According to r2SCAN+D3(BJ), SbTeSe4 (C2) has an average volume per atom of 26.9 A^3/atom. According to r2SCAN, BaSrTiRuO₆ (F-43m) (+3% [111] uniaxial strain) has a magnetic moment per atom of 0.20 Bohr magnetons per atom. According to r2SCAN+rVV10, ordered In₀.₆₂₅Al₀.₃₇₅P₀.₁₂₅Sb₀.₈₇₅ (Pmm2) has a calculated electronic band gap of 0.37 eV. According to PET-OMat-S (machine-learned potential), Zr₄Pt₇Ge₆ (Im-3m) has a VRH shear modulus G of 24.09 GPa, a VRH-averaged elastic modulus E of 68.64 GPa, an elastic stiffness coefficient c11 of 181.0 GPa, an elastic stiffness coefficient c12 of 137.1 GPa, an elastic stiffness coefficient c44 of 25.62 GPa and a νH of 0.425.